Simulation summary

[PBEsol] La8Bi4SbTe3 (No. 166), neutral vacancy on the Bi sublattice (site 2 of 2), 32-atom cell: DOS within ~0.4 eV of E_F = 0.555 states/eV per atom
[MN15-L] ZnAl (No. 129), neutral C at an interstitial site, 32-atom cell (remark: doubtful): DOS within ~0.4 eV of E_F = 0.290 states/eV per atom
[r²SCAN+SOC] Nb2W8Mo (No. 12): DOS within ~0.4 eV of E_F = 0.379 states/eV per atom
[LDA] Ag12AlSn3 (No. 123) (remark: doubtful): DOS within ~0.4 eV of E_F = 0.282 states/eV per atom
[MS-B86bl] Ca2RuGa3 (No. 194): DOS within ~0.4 eV of E_F = 0.540 states/eV per atom
[PBEsol] TiTa3Mo4 (No. 123), Nb incorporated on the Ta sublattice (site 2 of 3), 1 in 12: DOS within ~0.4 eV of E_F = 0.973 states/eV per atom
[PBEsol] Ta5In (C2/m), Zr substituting for Ta (site 1 of 3), 1 in 20: DOS within ~0.4 eV of E_F = 0.890 states/eV per atom
[HSE06] Pd3InSn2 (No. 12), Cd incorporated on the In sublattice, 1 in 6: DOS within ~0.4 eV of E_F = 0.376 states/eV per atom
[r²SCAN] PtCu2Zn3 (No. 164), Hg incorporated on the Zn sublattice (next to 7 Cu, 1 Pt and 6 Zn), 1 in 18: DOS within ~0.4 eV of E_F = 0.275 states/eV per atom
[r²SCAN+SOC] BaPtZn (P63/mmc), Al substituting for Zn, 1 in 12: DOS within ~0.4 eV of E_F = 0.450 states/eV per atom
[AM05] MgYCu (No. 57), Au incorporated on the Mg sublattice, 1 in 8: DOS within ~0.4 eV of E_F = 0.702 states/eV per atom
[HSE06] Hf2MnIr (No. 225), neutral vacancy on the Hf sublattice, 32-atom cell: DOS within ~0.4 eV of E_F = 0.311 states/eV per atom